Ru4Pd2Ni2Si5Ge3 in Cm / HSE06 / formation energy per atom -0.58 eV per atom
Sc<sub>2</sub>AlB<sub>3</sub>N<sub>6</sub> in No. 157 / vdW-DF3-opt2 (remark: doubtful: the cell and its end members may not have kept one structure) / E<sub>mix</sub> (ref. AlBN<sub>2</sub> and ScBN<sub>2</sub>, both P3m1) 15.31 meV/atom
(100)-oriented Ir<sub>2</sub>Pt surface in No. 139, film 6.8 angstroms in thickness / r2SCAN / D(E) averaged from about 0.2 eV below to about 0.2 eV above E<sub>F</sub> 1.462 states/eV per atom
VNCl<sub>4</sub> in No. 2, silicon on the nitrogen site, 1 out of 6 / r²SCAN+D3(BJ) / cell spin magnetic moment 3 μ_B
In3Ga2As2Sb3 in R3m, (11-20) surface, 4.4 Å film / SOGGA / theoretical E<sub>g</sub> (direct) 1.437 eV
(010)-oriented CaInBr<sub>3</sub> surface in No. 63, film 13.8 angstroms in thickness / r2SCAN / CBM depth below vacuum 2.83 eV
(11-20)-oriented BaRh<sub>2</sub>Zn surface in No. 166, film 11.1 angstroms in thickness / r²SCAN+SOC (remark: doubtful: it includes the strain energy of another functional's geometry) / surface formation energy 1.14 J/m2
(001)-oriented Cu<sub>2</sub>Al surface in No. 63, film 10.6 angstroms in thickness / r2SCAN / mean distance to the closest neighbouring atom 2.528 angstrom / film thickness t from the outermost nuclear positions 8.704 angstrom / smallest interatomic separation 2.516 angstrom
Ta2N in P-31m, Bi substituting for Ta, 1 in 18 / r²SCAN+SOC / D(E) averaged from about 0.4 eV below to about 0.4 eV above E<sub>F</sub> 0.381 states/eV per atom
ordered AlSi<sub>0.5</sub>Ge<sub>0.5</sub>O<sub>3</sub> in No. 157 / PBEsol / polycrystalline longitudinal sound velocity 8.220 km s⁻¹ / transverse elastic wave velocity in the polycrystal 4.632 km s⁻¹ / Debye temperature from elastic constants 684.0 K
(010)-oriented Rb<sub>4</sub>NiO<sub>4</sub> surface in No. 12, film 12.7 angstroms in thickness / HSE06 (remark: doubtful: this k-mesh is coarse for a metal) / CBM depth below vacuum 3.59 eV
MnFe4Co in P3m1 / PBEsol / B<sub>0</sub> 317 GPa
ZrTi<sub>2</sub>SnS<sub>8</sub> in No. 156, neutral titanium monovacancy (site 2 of 2), 36-atom supercell, elemental reference states / r²SCAN+D3(BJ) / E<sub>f</sub> 5.45 eV
Y<sub>6</sub>C<sub>2</sub>PS<sub>3</sub> in No. 12 / HSE06 (remark: doubtful: it includes the strain energy of another functional's geometry) / formation energy per atom -1.70 eV per atom
SrRh<sub>6</sub>Sn<sub>3</sub>As in No. 187, neutral rhodium monovacancy (11-fold site), 33-atom supercell, elemental reference states / MACE-MPA-0 (machine-learned potential) / E<sub>f</sub> 1.22 eV
FeGa<sub>3</sub> (iron trigallide) in No. 136, osmium on the iron site, 1 out of 8 / HISS / theoretical width of the largest electronic gap close to E<sub>F</sub> 1.021 eV / theoretical energy gap between occupied and unoccupied states 1.021 eV
(100)-oriented CaAg<sub>4</sub>Zn<sub>2</sub> surface in No. 139, film 10.4 angstroms in thickness / r2SCAN / mean distance to the closest neighbouring atom 2.751 angstrom / film thickness t from the outermost nuclear positions 9.604 angstrom / smallest interatomic separation 2.617 angstrom
Ni<sub>5</sub>Cu<sub>4</sub> in No. 139 / PBEsol / formation energy per atom 0.03 eV per atom
(110)-oriented SnPtGe surface in No. 216, film 11.0 angstroms in thickness / WC (remark: doubtful: it includes the strain energy of another functional's geometry) / surface formation energy 0.79 J/m2
Ca<sub>2</sub>Rh<sub>3</sub>CuSb<sub>4</sub> in No. 21, cadmium on the calcium site, 1 out of 6 / r²SCAN+SOC / D(E) averaged from about 0.4 eV below to about 0.4 eV above E<sub>F</sub> 0.507 states/eV per atom
(010)-oriented La<sub>2</sub>NiAu<sub>2</sub> surface in No. 12, film 4.0 angstroms in thickness / PET-OMat-S (machine-learned potential) / surface formation energy 0.88 J/m2
(100)-oriented Mo<sub>2</sub>Ge<sub>3</sub> surface in No. 12, film 11.1 angstroms in thickness / r2SCAN / WF 4.89 eV
ordered Hf<sub>1.5</sub>Zr<sub>0.5</sub>MoSi<sub>2</sub> in No. 38 / PBEsol / B<sub>0</sub> 182 GPa
NbCr in Pm-3m, (110) surface, 4.3 Å film / PBEsol+SOC / WF 4.52 eV
SrLa5Ag6, (010) film, about 8 Å thick ({110} on the underlying cubic axes), with Mg for the outermost Ag / PBEsol (remark: doubtful) / D(E) averaged from about 0.2 eV below to about 0.2 eV above E<sub>F</sub> 1.378 states/eV per atom
ordered Mg<sub>2</sub>Sn<sub>1.5</sub>Ge<sub>1.5</sub>O<sub>8</sub> in No. 156, neutral oxygen monovacancy (next to 2 Ge and 1 Mg), 26-atom supercell, elemental reference states / PBEsol / E<sub>f</sub> 4.09 eV
Heusler TiCo<sub>2</sub>Al in No. 225, tantalum on the titanium site, 1 out of 8 / PBEsol / D(E) averaged from about 0.4 eV below to about 0.4 eV above E<sub>F</sub> 0.578 states/eV per atom / spin polarisation in the vicinity of the Fermi level 37.42 % / cell spin magnetic moment 8.781 μ_B / highest spin magnetic moment among all atomic sites 0.637 μ_B
Cs2CuAuCl2Br4 in I4/mmm, (100) surface, 3.7 Å film / PBEsol / WF 5.00 eV
Nb<sub>5</sub>AsTe<sub>2</sub> in No. 1, pair in the middle configuration / vdW-DF / D(E) averaged from about 0.4 eV below to about 0.4 eV above E<sub>F</sub> 0.639 states/eV per atom
ordered In<sub>0.25</sub>Ga<sub>0.75</sub>As<sub>0.75</sub>Sb<sub>0.25</sub> in No. 38, neutral copper interstitial, 32-atom supercell, elemental reference states / GAM (remark: doubtful: it includes the strain energy of another functional's geometry) / E<sub>f</sub> 2.14 eV
Ca<sub>4</sub>PS<sub>2</sub>Cl in No. 139 / OFR2 (remark: doubtful: it includes the strain energy of another functional's geometry) / formation energy per atom -2.04 eV per atom
(11-20)-oriented AgCu<sub>3</sub>Al<sub>2</sub> surface in No. 156, film 5.5 angstroms in thickness / PBEsol (remark: doubtful: this method may have relaxed the cell to another structure than the given one) / D(E) averaged from about 0.2 eV below to about 0.2 eV above E<sub>F</sub> 0.335 states/eV per atom